Computed values

Calculations on a Hg-for-Zn substitution (Hg(Zn)) (site 3 of 6) in SeTe5Zn6 [Cm] (1-in-18 replacement) with PBEsol+D3 (remark: doubtful: it includes the strain energy of another functional's geometry) yield a substitutional energy of 0.49 eV. With DFT (PBEsol), we obtain for a Ti-for-Hf substitution (Ti(Hf)) (next to 2 Au, 6 Hf and 5 Zn) in AuHf4Zn3 [Pmm2] (1-in-16 replacement) a substitutional energy of 0.17 eV.